At the harmonic transition-state theory on rev-vdW-DF2 level, *CH3CH2I → *CH3CHI + *H on Ru(0001) predosed with oxygen to 9.8 atoms nm⁻² (periodic surface cell of 1.02 square nanometres) (remark: this method missed its lab check on clean surfaces' barriers; the layer rearranges into a higher form than its reference, and a lower one may exist; any barrier to entering the layer is left out) shows a log10 of the reactive sticking probability at 300 °C, assuming no blocking by the layer of -4.8.

According to harmonic transition-state theory on r2SCAN+rVV10//rev-vdW-DF2, the reaction HI* → H* + I* on Mo(110) precovered with 2.3 (Cp) per nm² (periodic surface cell of 1.75 square nanometres) (remark: the same calculation in rev-vdW-DF2 missed its lab check on clean surfaces' barriers; any barrier to entering the layer is left out; the saddle is mainly another motion than the bond's breaking) has a log10 of the reactive sticking probability at 300 °C, assuming no blocking by the layer of 0.0.

According to harmonic transition-state theory on r2SCAN+rVV10//rev-vdW-DF2, the reaction HCOOH* → CHOH* + O* on Ir(111) precovered with 1.9 (Cp) per nm² (1.61 nm² cell) (remark: the same calculation in rev-vdW-DF2 missed its lab check on clean surfaces' barriers; the layer has a lower arrangement that the search missed; any barrier to entering the layer is left out) has a log10 of the reactive sticking probability at 300 °C, assuming no blocking by the layer of -4.4.